Calculated properties

We ran r2SCAN with spin–orbit coupling on monoclinic ordered SnTe₀.₂S₀.₈ (space group C2/m, no. 12) (remark: The undoped crystal's own electrons and holes change the coefficient by 10 μV/K or more up to 10¹⁹ per cm³ at 300 K, up to 10¹⁹ at 600 K and up to 10²⁰ at 900 K, and the second set's often at heavier doping and lower temperature too. Those values hang on the gap, and on giving electrons and holes the same relaxation time. r2SCAN can close a real gap. HSE06 gives these bands no gap) and found that its undoped thermopower at 600 K with ∇T along the direction of best electrical conduction is -5 μV/K and its undoped thermopower at 900 K with ∇T along the direction of best electrical conduction is 10 μV/K.
When rhombohedral GaIrNiBa (space group R3m, no. 160) is calculated with r²SCAN, the Vzz(Ir) is 10.6 ×10²¹ V/m², the asymmetry parameter η of the Ir EFG tensor is 0.00, the magnitude of e²qQ/h at the Ir site is 210 MHz and the frequency of the uppermost Ir NQR line is 105 MHz.
When triclinic NpCsCl₆ (space group P1̄, no. 2) is calculated with r2SCAN+rVV10, the calculated bandgap is 1.0 eV.
We ran r²SCAN on Y2AuAl2 (space group P4/mbm) and found that its Vzz(Au) is 3.29 ×10²¹ V/m², its asymmetry parameter η of the Au EFG tensor is 0.00, its magnitude of e²qQ/h at the Au site is 43.5 MHz and its frequency of the uppermost Au NQR line is 21.7 MHz.
When the 197Au Mössbauer spectrum of monoclinic Nb₄AuP₂S₂₀ (space group C2/c, no. 15) is calculated with r2SCAN+rVV10, the gold quadrupole splitting Δ is -5.59 mm/s, the Vzz(Au) is -51.6 ×10²¹ V/m² and the asymmetry parameter η of the Au EFG tensor is 0.36.
When hexagonal VSnSe₂ (space group P6₃/mmc, no. 194) is calculated with r2SCAN with spin–orbit coupling, the magnetic anisotropy constant K is 0.10 MJ/m³ and the magnetic anisotropy energy (MAE) is 0.058 meV per magnetic atom.
When holes in rhombohedral PbLi₈O₆ (space group R3̄, no. 148) is calculated with HSE06 with spin–orbit coupling, the (S²σ/τ)_max at room temperature is 35 ×10¹⁰ W/(m K² s), the (S²σ/τ)_max at T = 600 K is 41 ×10¹⁰ W/(m K² s) and the (S²σ/τ)_max at T = 900 K is 39 ×10¹⁰ W/(m K² s).
When TbCrO3 (space group Pnma) is calculated with r²SCAN, the antiferromagnetic ordering temperature in the absence of 4f moments is 100 K, the TMF (4f moments excluded) is 139 K, the θCW without 4f moments is -149 K, the magnon energy bandwidth is 26 meV and the maximum magnon velocity is 8.6 km/s.
We ran r2SCAN+rVV10 and r2SCAN on monoclinic AlAgTeS (space group Cc, no. 9) and found that its m_pol (holes) is 0.56 m₀.
We ran r²SCAN on monoclinic Au₂PdY₈ (space group C2/m, no. 12) and found that its energy above the hull (EAH) is 59 meV/atom, its electronic DOS g(EF) is 0.76 per eV per atom and its unrenormalised electronic heat capacity coefficient is 19.6 mJ/(mol K²).
We ran r2SCAN+rVV10 on I41md NbP(001) on F-43m InSb(100) (remark: this method failed a lab check: work of separation) and found that its work of separation per unit area is 1.45 J m⁻².
When tetragonal Pt₂CrTa (space group P4/mmm, no. 123) is calculated with r²SCAN, the Vzz(Ta) is -1.29 ×10²¹ V/m², the magnitude of e²qQ/h at the Ta site is 98.7 MHz and the frequency of the uppermost Ta NQR line is 21.1 MHz.
When Bi₄Ge₃O₁₂(110) (I4̄3d) deposited on Bi₄Si₃O₁₂(110) (I4̄3d) is calculated with r2SCAN+rVV10 with HSE06 band edges, the barrier height for electrons going from the substrate to the film is 0.03 eV.
When Sn(100) on top of rock salt-structured LiF(001) is calculated with r2SCAN+rVV10, the interlayer distance at the interface is 3.31 Å.
We ran r²SCAN on tetragonal GaCrTi₂ (space group P4/mmm, no. 123) and found that its antiferromagnetic transition temperature is 478 K and its maximum magnon velocity is 45 km/s.
We ran HSE06 with spin–orbit coupling on hexagonal Ca₅P₃F (space group P6₃/mcm, no. 193) and found that its intrinsic a-axis thermopower at 900 K is 530 μV/K and its intrinsic c-axis thermopower at 900 K is 543 μV/K.
We ran r²SCAN on orthorhombic Au₂Mg₅Ca (space group Immm, no. 71) and found that its Vzz(Au) is -8.70 ×10²¹ V/m² and its asymmetry parameter η of the Au EFG tensor is 0.42.
When trigonal NiBiF₆ (space group P312, no. 149) is calculated with r²SCAN, the spin stiffness D is 736 meV Å² and the exchange constant A is 3.2 pJ/m.
When Ti_Al in titanite-type AlCaSiO₄F (at the chemical potential limit most favorable to the defect) is calculated with r2SCAN with HSE06 band edges, the energy of defect formation with the Fermi level at the gap centre is 0.51 eV.
When tetragonal ordered CaIn₄.₅Ga₀.₅ (space group P4/mmm, no. 123) is calculated with r²SCAN, the shear modulus is 9.0 GPa, the Young's modulus is 25.3 GPa, the Poisson coefficient is 0.40 and the universal anisotropic index is 1.7.
We ran HSE06 with spin–orbit coupling on the interface of AlAs with In₀.₈₁₂₅Al₀.₁₈₇₅P grown on GaAs(110) and found that its barrier height for electrons going from the first layer to the second layer is 0.036 eV and its calculated band gap Eg of the second layer is 1.864 eV.
We ran r2SCAN+rVV10 on tetragonal ordered Hg₀.₅Cd₀.₅Se (space group I4̄2d, no. 122) and found that its Vzz(Hg) is 0.196 ×10²¹ V/m², its asymmetry parameter η of the Hg EFG tensor is 0.00, its magnitude of e²qQ/h at the Hg site is 1.83 MHz and its frequency of the uppermost Hg NQR line is 0.915 MHz.
We ran r2SCAN+U on rhombohedral SnMn₂ZnO₆ (space group R3, no. 146) and found that its rms thermal displacement of Zn atoms parallel to c at 298 K is 0.091 Å, its root-mean-square displacement of zinc perpendicular to the c axis at 298 K is 0.077 Å, its rms thermal displacement of Mn atoms parallel to c at 298 K is 0.068 Å, its root-mean-square displacement of manganese perpendicular to the c axis at 298 K is 0.065 Å, its rms thermal displacement of Sn atoms parallel to c at 298 K is 0.067 Å and its root-mean-square displacement of tin perpendicular to the c axis at 298 K is 0.059 Å.
When trigonal Hg₂Cs₃F₉ (space group P3̄m1, no. 164) is calculated with r²SCAN, the Vzz(Hg) is 7.16 ×10²¹ V/m², the asymmetry parameter η of the Hg EFG tensor is 0.37, the magnitude of e²qQ/h at the Hg site is 67.0 MHz and the frequency of the uppermost Hg NQR line is 34.2 MHz.